yttrium platinum copper phosphide (Y$_2$Pt$_4$CuP$_3$) (No. 115) by r2SCAN meta-GGA => unscreened Drude plasma energy 3.86 eV, lowest unscreened intraband plasma energy over electric-field directions 2.61 eV, energy of the lowest-lying plasmon 18.35 eV, solar energy absorption of an opaque layer 49 %, T$_{lum}$ (film thickness 10 nm) 32 %, hyperbolic bandwidth 0.00 eV
intermetallic PdPt$_5$Cu$_4$ (No. 123) by r2SCAN meta-GGA => Pd 4d projected DOS at the Fermi level (states/eV per Pd atom) 1.76, Pt 5d projected DOS at the Fermi level (states/eV per Pt atom) 1.16, Cu 3d projected DOS at the Fermi level (states/eV per Cu atom) 0.49
ZnSnF6 (P-31c) by r2SCAN meta-GGA => energy spacing of the two uppermost valence bands 0.00 eV
ytterbium iron phosphide (Yb$_2$Fe$_{12}$P$_7$) (No. 174) by r2SCAN meta-GGA => relative change in magnetic moment per unit volumetric strain, (dM/M)/(dV/V) 1.32, bulk modulus 117 GPa